Task: estimate the r2SCAN+rVV10 result for antipolar orthorhombic (Pbca) HfO₂ co-doped with 3.12 cat.% Sr and 6.25 cat.% Ta (fully relaxed, single Hf₂₉Ta₂SrO₆₄ SQS).
Answer: effective coordination number around Ta 6.7, average bond length of Ta 2.049 Å, effective coordination number around Hf 6.8, average bond length of Hf 2.134 Å, effective coordination number around Sr 6.9 and average bond length of Sr 2.379 Å

Task: estimate the r2SCAN+rVV10 result for antipolar orthorhombic (Pbca) Hf₀.₅Zr₀.₅O₂ co-doped with 6.25 cat.% Y and 6.25 cat.% Ta (on a (001) polar-phase template at +2% epitaxial strain, in its own energetically favored orientation, one Hf₁₄Zr₁₄Y₂Ta₂O₆₄ quasirandom configuration).
Answer: effective coordination number around Ta 6.7, average bond length of Ta 2.062 Å, effective coordination number around O 3.4 and average bond length of O 2.150 Å

Task: estimate the r2SCAN+rVV10 result for polar orthorhombic (Pca21) HfO₂ with Ba on 6.25% of the cation sites and Ta on 12.5% of the cation sites (fully relaxed, single Hf₂₆Ta₄Ba₂O₆₄ SQS).
Answer: effective coordination number around Ta 6.5, average bond length of Ta 2.042 Å, effective coordination number around Hf 6.6, average bond length of Hf 2.132 Å, effective coordination number around Ba 6.8 and average bond length of Ba 2.504 Å

Task: estimate the r2SCAN+rVV10 result for tetragonal (P42/nmc) ZrO2 with Sr on 6.25% of the cation sites and Ta on 12.5% of the cation sites (stress-free, one quasi-random Zr26Ta4Sr2O64 cell) (remark: the tetragonal cell is distorted, and is tetragonal only on average; the atoms moved further after the cell was relaxed, which leaves some stress).
Answer: effective coordination number around Ta 5.5, average bond length of Ta 1.976 Å, effective coordination number around Zr 6.2, average bond length of Zr 2.135 Å, effective coordination number around Sr 7.8 and average bond length of Sr 2.440 Å

Task: estimate the r2SCAN+rVV10 result for antipolar orthorhombic (Pbca) Hf₀.₅Zr₀.₅O₂ co-doped with 6.25 cat.% Al and 6.25 cat.% Ta (on a (001) polar-phase template at 0% epitaxial strain, in its own energetically favored orientation, one Hf₁₄Zr₁₄Al₂Ta₂O₆₄ quasirandom configuration).
Answer: effective coordination number around Ta 6.7, average bond length of Ta 2.046 Å, effective coordination number around O 3.4 and average bond length of O 2.119 Å

Q: What does r2SCAN+rVV10 give for antipolar orthorhombic (Pbca) Hf0.5Zr0.5O2 with La on 6.25% of the cation sites and Ta on 6.25% of the cation sites (clamped to the polar phase's (001) plane at +2% biaxial strain, in its own lowest orientation, one quasi-random Hf14Zr14La2Ta2O64 cell)?
A: The effective coordination number around Ta is 6.7, the average bond length of Ta is 2.063 Å, the effective coordination number around O is 3.3 and the average bond length of O is 2.153 Å.